We ran HSE06 hybrid DFT on interstitial H near the SiO2/Si0.75Ge0.25(110) interface, with the Si0.75Ge0.25 strained to Si (z = 0.4 Å into a-SiO2 (z = 0 at interface 1), nearest bonded atoms 1 Si at q = +1 and 1 Si at q = -1) (remark: one site in one model; its rebonding leaves an atom further out short of a bond; this method missed its lab check) and found that its transition level above valence band of Si0.75Ge0.25 (+1/-1) is 0.52 eV, its transition level below conduction band of Si0.75Ge0.25 (+1/-1) is 0.37 eV, its transition level above valence band of amorphous SiO2 (+1/-1) is 4.33 eV and its transition level below conduction band of amorphous SiO2 (+1/-1) is 3.14 eV.

We ran TASK on N on Si's site near the interface of pseudomorphic Si0.75Ge0.25 on Si(001) (0.3 angstroms inside the Si0.75Ge0.25 from interface 1) (remark: one site in one model; one charge is only metastable; the same calculation in HSE06 missed its lab check) and found that its transition level above valence band of Si0.75Ge0.25 (+1/0) is -0.19 eV.